DFT results

With HSE06 hybrid DFT, we obtain for monoclinic Bi2MgPtO6 (#14) a computed band gap of 2.73 eV.

With DD-r2SCANH with spin-orbit coupling, we obtain for KTlF4 (P21/m) a computed band gap of 6.22 eV.

Calculations on cubic rubidium silicofluoride (#225) with HSE06 hybrid DFT yield a computed band gap of 9.58 eV.

As measured, As2S3 (P21/c) has a band gap of 2.6 eV (monoclinic). Calculations on orpiment (arsenious sulfide) with an optimally tuned hybrid with spin-orbit coupling yield a computed band gap of 2.94 eV.

With r2SCAN meta-GGA, we obtain for cubic Rh3Ge (#221) a computed band gap of 0.00 eV.

Calculations on orthorhombic BaLaAgS3 (#63) with HSE06 hybrid DFT yield a computed band gap of 2.69 eV.

Calculations on BeCN2 (I-42d) with DFT (PBE) yield a computed band gap of 4.44 eV.

Calculations on Li2SrCaP2 (P-3m1) with r2SCAN meta-GGA yield a computed band gap of 1.56 eV.